DFT results

## CrFeIr2 [Pmmm], +3% biaxial strain in the (001) plane
HSE06 results
remark: doubtful: the run may have ended in a false, metastable or unconverged electronic or spin state
total magnetic moment per atom: 0.98 μB per atom

## FePt4Rh [Amm2]
PBEsol results
total magnetic moment per atom: 0.78 μB per atom

## Fe3NiPt2 [C2/m], at a pressure of 9 GPa
PBEsol+SOC results
total magnetic moment per atom: 1.56 μB per atom

## Co2Nb [P63/mmc], (10-10) biaxial strain, ε∥ = -4.5%, ε⊥ = 0
r²SCAN results
remark: doubtful
total magnetic moment per atom: 0.85 μB per atom